Simulation summary

| Crystal | Symmetry | System | Method | Remark | Result |
|---|---|---|---|---|---|
| BiSe2 | #2 | under 2 GPa | r²SCAN+D3(BJ) | - | mh* (harmonic average over directions) 0.284 m_0 |
| Ga8EuSr | #12 | - | r2SCAN | doubtful: it includes the strain energy of another functional's geometry | formation energy per atom -0.49 eV/atom |